DFT results

F on O's site in amorphous In-Zn oxide (In:Zn = 1:2), at an O site originally bonded to Zn at 1.95 Å, In at 2.15 Å, In at 2.23 Å, Zn at 2.46 Å, In at 2.48 Å by DD-PBE0 (remark: a learned potential made the glass; not checked against measurements; one site in one model) → Fermi level, counted upwards from the conduction band minimum, at which the ion takes two electrons and parts into a neutral O vacancy and a distant ion (charge +1) 0.94 eV
amorphous LaAlO3, reaction Al-O + H2O → Al-OH + H-O of one molecule with one Al-O bond, at one 1.76 Å bond picked for a low transition state and for a low product, with the attacked Al bonded to 4 O, and the leaving O to 2 Al and 1 La at angles of 95° and 121° to the bond, with the molecule beside it, before it reacts by r²SCAN+rVV10 (remark: a learned potential made the glass; other bonds change too) → Bader effective charge of the Al being attacked 2.46 e, net Bader charge on the departing O -1.60 e, QTAIM charge of the molecule's O atom -1.38 e, transferred-H Bader charge 0.65 e
H interstitial near the o-Hf₀.₅Zr₀.₅O₂(100)/a-Al₂O₃ interface, 3.5 Å into the amorphous Al2O3 from interface 1, bonded to 1 O at charge +1, bonded to 2 Al at charge -1, Fermi level at the VBM of orthorhombic Hf0.5Zr0.5O2, against H2 molecules by r2SCAN meta-GGA (remark: one site in one model; its depth differs with its charge; not checked against measurements) → ΔEf, charge state +1 -2.39 eV
Ga1 In1 O4 Zn1 (No. 10), (Li(Zn)–Fᵢ) defect complex, Ga and Zn ordered in rows, charge +1, spin 3/2, about C1 symmetry, nucleus: F with 1 Li at 1.87 Å, 1 Ga at 1.92 Å and 1 Zn at 1.99 Å, part of the defect, 2.32 Å from the atom with the most spin by PBEsol on HSE06 geometries (remark: in a test radical the isotropic part was over 25% off the all-electron value) → isotropic ¹⁹F hyperfine coupling constant 7.98 MHz, axial component b of the fluorine-19 hyperfine interaction (A∥ = a_iso + 2b) -21.0 MHz
aqueous cleavage of the Si-O bond of SiH(CH₃)₂-OSiH₃ (a cluster model of a silylated oxide or low-k film) by H₃PO₄, direct mechanism with no adduct intermediate, 3 additional explicit waters, etchant concentration 1 mol/L by ωB97M-V/SMD//B3LYP-D4 (remark: this method missed its lab check) → gas-phase electronic energy component of the Gibbs free energy of activation at 25 °C -13.0 kJ mol⁻¹, contribution of implicit solvation to the free energy of activation at 25 °C 49.7 kJ mol⁻¹, ΔZPE‡ at 25 °C -1.2 kJ mol⁻¹, thermal enthalpy part of the Gibbs energy barrier at 25 °C 0.9 kJ mol⁻¹, contribution of the entropy of activation to ΔG‡ at 25 °C (−TΔS‡) 52.4 kJ mol⁻¹
a-GaZnO (Ga:Zn = 5:1), O atom (bonded to 3 Ga; 3.47 Å from the defect) at an O vacancy holding two H (charge 0; as two H on metals; the missing O was bonded to 2 Ga and 1 Zn; nearest metals Ga at 1.7 Å, Ga at 1.9 Å, Zn at 2.0 Å, Ga at 3.0 Å and Ga at 3.2 Å) by HSE06 on r²SCAN geometries (remark: such values missed their lab check; a learned potential made the glass) → ¹⁷O quadrupole coupling constant (C_Q) 5.07 MHz
Cu (No. 225), random distribution of Nb on the Cu sublattice, 12.0 for every 100 atomic sites of the perfect crystal by LDA on PBEsol geometries → DOS at EF 0.49 states/(eV atom)
m-ZrO₂, Mn(Zr) center, charge +1, spin 2, about C1 symmetry, nucleus: O with 1 Mn at 2.05 Å and 2 Zr at 2.36 to 2.37 Å, 2.05 Å from the atom with the most spin by DD-PBE0 on HSE06 geometries → ¹⁷O A_iso -11.6 MHz, ¹⁷O dipolar hyperfine coupling T (A∥ = a_iso + 2T) -31.5 MHz, ¹⁷O CQ -13.2 MHz, atomic spin population (Voronoi partitioning) 0.844 electrons
complex between the products GeCl(NH₂)₃ and HCl of the gas-phase GeCl₂(NH₂)₂ + NH₃ protolysis, multiplicity: singlet by ωB97X-D3(BJ) → entropy minus the summed entropies of the isolated reactants, all at 1 bar and 298 K -144.2 J/(mol K), sum of Hirshfeld atomic charges Σq over the fragment from reactant 1 -0.09 e
silicon diffusion along the Σ11 (113)[11̄0] symmetric tilt grain boundary in face-centered cubic rhodium by r2SCAN meta-GGA (remark: this method missed its lab check) → Em of the substitutional Si–Rh vacancy pair along [11̄0] 1.19 eV, Em of the substitutional Si–Rh vacancy pair along [332̄] 1.35 eV, migration energy of the Si interstitial or interstitialcy along [11̄0] 2.45 eV, migration energy of the Si interstitial or interstitialcy along [332̄] 2.55 eV
bare Si(100) surface, p(2×2) buckled-dimer reconstruction, reaction SiH2(NHtBu)2 → SiH2(NHtBu)* + NHtBu* (dissociative adsorption), simulation cell of area 1.18 nm² by HSE06-D3(BJ)//r²SCAN+rVV10 (remark: crowded by its periodic images; its k-points omit Γ, so the gap may be too wide) → computed electronic gap of the thin slab model with its surface states in the TS structure 0.94 eV
Se2 W1, recoil event initiated on the selenium sublattice, 2H stacking, 3 W nearest neighbours, 0 K, 150-atom cell with r2SCAN+rVV10 lattice parameters, initial velocity roughly 3° from [0001], at 47° to a bond, line of flight passing 0.2 Å from the Se atom 3.3 Å ahead, individual trajectory for a 42.8 eV recoil by PBEsol on r²SCAN geometries (remark: not checked against measurements) → excess potential energy ΔE_pot over the pristine lattice at the trajectory's highest-energy snapshot 30.56 eV